{"formula": "GeS", "sg": "R3m", "case": "neutral H_i, periodic cell with 32 atoms", "xc": "r2SCAN", "calculated gap between filled and empty levels [eV]": 0.000}
{"formula": "In4Al2P3Sb3", "sg": "P3m1", "case": "neutral V_Sb (next to 3 Al and 1 In), periodic cell with 36 atoms", "xc": "vdW-DF-C09", "remark": "doubtful: the moment doesn't fit the electron count, so bands are partly filled on this k-mesh", "calculated gap between filled and empty levels [eV]": 0.000}
{"formula": "MgZn3Te4", "sg": "I-42m", "case": "neutral Zn_i, periodic cell with 32 atoms", "xc": "HSE06@PBE", "calculated gap between filled and empty levels [eV]": 0.715}
{"formula": "TaNb5N6", "sg": "Pmm2", "xc": "PBEsol", "calculated gap between filled and empty levels [eV]": 0.000}